Computed values

- SiOCH model surface of methylated a-SiO2 (2.8 Si-CH3/nm², 1.4 OH/nm²), reaction [C4H10O3P]* + Ru(tmm)(CO)3 → [C4H10O3P]Ru(tmm)(CO)2* + CO (Ru(tmm)(CO)3 = tricarbonyl(trimethylenemethane)ruthenium) at a full inhibitor layer of butylphosphonic acid (bound by BuPO3H2 + OH* → PC4H10O3* + H2O; 0.7 per nm²), 1.45 nm² cell, gas at 10 Pa: transition-state theory on optB88-vdW//r²SCAN+rVV10 (remark: not checked against measurements; an unconfirmed saddle; one patch of a glass that a learned potential made; the slab may have a lower form; with estimated vibrations) log10 of the net rate per site in s⁻¹, ignoring competing reactions (150 °C) -14.4, log10 of the net rate per site in s⁻¹, ignoring competing reactions (250 °C) -11.8, log10 of the net rate per site in s⁻¹, ignoring competing reactions (350 °C) -9.9